| Crystal | Symmetry | System | Theory | Result | measured |
|---|---|---|---|---|---|
| Ac6IrO12(0001) surface | R-3, rhombohedral | atoms: as cut | r2SCAN+rVV10 | ionisation energy I at the semilocal level 5.69 eV; electron affinity at the semilocal level 4.64 eV | - |
| Fe5Co4 | I4/mmm | - | DFT (r2SCAN) | magnetic moment 2.44 μB per atom | - |
| Li2Zn2TeO6 | C2/m, monoclinic | - | hybrid DFT (HSE06) | theoretical VBM–CBM gap 4.06 eV | - |
| NdZnAsO | R-3m | - | DFT (r2SCAN) | ρ 6.65 g/cm^3; decomposition energy ΔEd (compound minus competing phases) 11 meV per atom | - |
| scheelite-type lutetium vanadate | - | - | hybrid DFT (HSE06) | theoretical VBM–CBM gap 4.17 eV | LuVO4 (I41/amd): band gap 3.8 eV (single crystal) |
| Mn5Fe2 | C2/m | - | DFT (r2SCAN) | formation energy from the elements 0.07 eV per atom | - |
| monoclinic Ba2BiTaO6 | - | - | DFT (r2SCAN) | formation energy from the elements -2.77 eV per atom | - |
| As16S17 | P1, triclinic | - | hybrid DFT (HSE06) | theoretical Eg (direct) 2.53 eV | - |
| Sr23YZr4O32 | Cmmm | - | r2SCAN0 | magnetic moment 0.02 μB per atom | - |
| Nb2Fe3Ga | P63/mmc, hexagonal | - | DFT (r2SCAN) | magnetic moment 0.00 μB per atom | - |
| PrNiB4 | I4/mmm, tetragonal | - | DFT (r2SCAN) | shear modulus G 150 GPa; E-modulus 356 GPa | - |
| La2MgIrO6(11-3) surface | P21/c, monoclinic | - | DFT (r2SCAN) | specific surface energy 1.42 J/m² | - |